DFT results

Crystal; Space group; Case; Theory; Average DOS within approximately ±0.2 eV of the Fermi level [states/eV per atom]
Al1 Zr3; -; (0001)-oriented slab, about 10 Å thick, with Hf for the outermost Zr; optB88-vdW; 1.452
rock-salt VC; Fm-3m; (001) surface, 16.5 Å film; r2SCAN; 0.560
HfTiSi4; Amm2; (010) surface, 5.4 Å film; PBE; 0.828
Pb; -; (0001)-oriented slab, about 15 Å thick, with Ge for the outermost Pb; r2SCAN; 0.530